Simulation summary

r2SCAN+rVV10 gives acetone adsorbed on Si(111), with one H on each top Si atom (coverage 0.87 per nm², intact) (remark: at best metastable, as a reacted form is lower in r2SCAN+rVV10) a distortion energy of the surface on adsorption of 0.00 eV, an E_def(adsorbate) of 0.00 eV, an interaction energy of the deformed adsorbate and surface of -0.23 eV and a non-local van der Waals contribution to the adsorption energy of -0.17 eV.

r2SCAN+rVV10 predicts that ZnEt2 adsorbed on diamond(111), with one H on each top C atom (molecularly adsorbed at 1.14 per nm²) has a distortion energy of the surface on adsorption of 0.00 eV, an E_def(adsorbate) of 0.01 eV, an interaction energy of the deformed adsorbate and surface of -0.48 eV and a non-local van der Waals contribution to the adsorption energy of -0.37 eV.

r2SCAN+rVV10 predicts that RuO4 on the hydroxylated (001) facet of monoclinic-phase HfO2 bearing 7.6 bridging OH nm⁻² (molecularly adsorbed at 0.95 per nm²) has a distortion energy of the surface on adsorption of 0.20 eV, an E_def(adsorbate) of 0.21 eV, an interaction energy of the deformed adsorbate and surface of -1.17 eV, a non-local van der Waals contribution to the adsorption energy of -0.35 eV, a ΔZPE_ads of 0.03 eV and a maximum adsorbate vibrational wavenumber (harmonic approximation) of 976 cm-1.

r2SCAN+rVV10 predicts that methanol on the bare TaC(100) surface (molecularly adsorbed at 0.78 per nm²) has a distortion energy of the surface on adsorption of 0.07 eV, an E_def(adsorbate) of 0.02 eV, an interaction energy of the deformed adsorbate and surface of -1.09 eV, a non-local van der Waals contribution to the adsorption energy of -0.23 eV, a ΔZPE_ads of 0.06 eV and a maximum adsorbate vibrational wavenumber (harmonic approximation) of 3694 cm-1.

r2SCAN+rVV10 predicts that CoCp(CO)2 adsorbed on bare In0.5Ga0.5As(110) (molecularly adsorbed at 0.69 per nm²) (remark: the alloy is an ordered stand-in) has a distortion energy of the surface on adsorption of 0.21 eV, an E_def(adsorbate) of 0.13 eV, an interaction energy of the deformed adsorbate and surface of -1.30 eV and a non-local van der Waals contribution to the adsorption energy of -0.47 eV.

r2SCAN+rVV10 gives TaCl5 on the (101) surface of α-cristobalite SiO2 carrying 4.9 F atoms per nm² (molecularly adsorbed at 0.61 per nm²) a distortion energy of the surface on adsorption of 0.04 eV, an E_def(adsorbate) of 0.17 eV, an interaction energy of the deformed adsorbate and surface of -0.79 eV, a non-local van der Waals contribution to the adsorption energy of -0.39 eV, a ΔZPE_ads of 0.02 eV and a maximum adsorbate vibrational wavenumber (harmonic approximation) of 425 cm-1.

r2SCAN+rVV10 gives HBr adsorbed on TiN(111), with a full layer of F in the places of the next N (coverage 1.08 per nm², intact) (remark: an idealized termination) a distortion energy of the surface on adsorption of 0.00 eV, an E_def(adsorbate) of 0.00 eV, an interaction energy of the deformed adsorbate and surface of -0.16 eV, a non-local van der Waals contribution to the adsorption energy of -0.11 eV, a ΔZPE_ads of 0.02 eV and a maximum adsorbate vibrational wavenumber (harmonic approximation) of 2608 cm-1.

r2SCAN+rVV10 gives a TDMAT adsorbate on the otherwise clean Cu(100) surface (molecularly adsorbed at 0.99 per nm²) a distortion energy of the surface on adsorption of 0.41 eV, an E_def(adsorbate) of 1.30 eV, an interaction energy of the deformed adsorbate and surface of -3.49 eV and a non-local van der Waals contribution to the adsorption energy of -1.17 eV.

r2SCAN+rVV10 gives SiH(NMe2)3 adsorbed on bare β-Si3N4(0001) (molecularly adsorbed at 0.67 per nm²) (remark: the surface is metastable, as it has a lower form; at best metastable, as a reacted form is lower in r2SCAN+rVV10) a distortion energy of the surface on adsorption of 0.88 eV, an E_def(adsorbate) of 1.83 eV, an interaction energy of the deformed adsorbate and surface of -6.08 eV and a non-local van der Waals contribution to the adsorption energy of -0.72 eV.

r2SCAN+rVV10 predicts that SiHCl3 on hydroxylated wz-ZnO(0001) with 5.6 nm⁻² bridging OH (molecularly adsorbed at 0.92 per nm²) (remark: the slab has an unscreened polarization field; at best metastable, as a reacted form is lower in r2SCAN+rVV10; a bond of the surface opens) has a distortion energy of the surface on adsorption of 1.19 eV, an E_def(adsorbate) of 2.23 eV, an interaction energy of the deformed adsorbate and surface of -5.21 eV, a non-local van der Waals contribution to the adsorption energy of -0.41 eV, a ΔZPE_ads of 0.03 eV and a maximum adsorbate vibrational wavenumber (harmonic approximation) of 2263 cm-1.

r2SCAN+rVV10 predicts that SiH(NMe2)3 adsorbed on fluorinated β-Ga2O3(010), with 2.9 terminal F and 8.7 bridging F per nm² (coverage 0.73 per nm², intact) (remark: the surface is metastable, as it has a lower form) has a distortion energy of the surface on adsorption of 1.91 eV, an E_def(adsorbate) of 2.41 eV, an interaction energy of the deformed adsorbate and surface of -7.28 eV and a non-local van der Waals contribution to the adsorption energy of -0.82 eV.